DFT results

Si(100)-(2×1):F with F–Si–Si–F dimers, surface F atom (bonded to Si, and to Zr of the adsorbate; level with the adsorbate-free surface's top heavy atom; one of 2 alike) beside intact adsorbed ZrCl4, surface coverage 0.85 nm⁻²
functional: r²SCAN+rVV10
remark: at best metastable, as a reacted form is lower
r(F-Si): 1.63 angstrom
substrate–adsorbate bond distance d(F–Zr): 2.68 angstrom